DFT results

hybrid DFT (HSE06) predicts that SrTh(BO₃)₂ (Pmn2₁) has a static dielectric constant of 16.1.
hybrid DFT (HSE06) gives La2MoO6 (I-42m) a static dielectric constant of 14.3.